{"compound": "Y₆VO₁₂", "space_group": "R3̄", "method": "DFT (r2SCAN)", "mass density [g/cm³]": 5.17, "energy relative to competing phases [meV per atom]": 99, "cohesive energy of the solid [eV atom⁻¹]": 6.83, "D(EF) [per eV per atom]": 0.45}
{"compound": "pyrite-type RhTe₂", "method": "DFT (r2SCAN)", "mass density [g/cm³]": 8.66, "energy relative to competing phases [meV per atom]": 37, "cohesive energy of the solid [eV atom⁻¹]": 3.76, "D(EF) [per eV per atom]": 0.66, "experiment": "density = 8.84 g/cm³ (pyrite, polycrystal)"}